DFT results

[HSEsol] Mg3ZnO4 in C2/m, at 1.5 GPa: theoretical minimum direct band gap = 5.613 eV
[DFT-HSE06] GaAl₃N₃P in #8: theoretical minimum direct band gap = 0.684 eV
[LDA (VWN)] MgSm₂Y in #99: magnetic moment = 3.2 Bohr magnetons per atom
[MACE-MPA-0 (machine-learned potential)] Cs₂AgCl₇ in #139, +2.4% uniaxial strain parallel to [001]: energy relative to the unstrained structure = 2.330 meV atom⁻¹, axial stress under uniaxial loading (tensile positive) = 0.872 GPa
[DFT-PBEsol] ZrAuBr₆ in #2 (remark: doubtful: it includes the strain energy of another functional's geometry): formation energy per atom = -1.0 eV atom⁻¹
[HISS] Bi₂Se₂Te in #139: lowest zone-centre optic mode frequency (negative when imaginary) = -72.00 cm^-1
[r²SCAN+D3(BJ)] In₆TeS₅ in #8: density = 4.764 g/cm3, avg. NN distance rNN = 2.553 angstrom, cell parameter a = 6.833 angstrom, b = 11.83 angstrom, cell parameter along the c axis = 8.725 angstrom, conventional-cell β = 105.2 degrees
[DFT-r2SCAN] Rh₂CuAl in #123: near-Fermi-level density of states (DOS, window half-width ≈ 0.2 eV) = 0.958 states/eV per atom, mean Fermi velocity ⟨vF⟩ = 2.966 10⁵ m/s, intraband plasma frequency ωp (isotropic average) = 4.850 eV, ħω_p,ab = 4.619 eV, Drude ħω_p (c-axis component) = 5.282 eV, orientationally averaged ρλ figure of merit = 8.207 10⁻¹⁶ Ω m²
[AM05] Ti₂FeIr₂PdAl₂ in #115, -2% (001) biaxial strain: magnetic moment = 0.1 Bohr magnetons per atom
[optB88-vdW] TlGaF₄ in #123, lattice parameters set to CsGaF₄ values: theoretical Eg = 4.3 eV
[DFT-PBEsol] C54 RuAl₂, +1% (100) biaxial strain: average volume per atom = 14 A^3/atom
[AM05] TiNbCN in #164 (remark: doubtful: it includes the strain energy of another functional's geometry): formation energy per atom = -1.0 eV atom⁻¹